DFT results

CCSD(T)//ωB97X-D3(BJ) run on the gas-phase dissociation MoI → Mo + I (remark: not checked against measurements; includes a large, rough spin-orbit shift) finished: bond dissociation energy at 0 K = 2.53 eV
ωB97M-V//ωB97X-D3(BJ) run on the gas-phase dissociation GaMe3(NH3) → GaMe3 + NH3 (remark: not checked against measurements) finished: bond dissociation energy at 0 K = 0.65 eV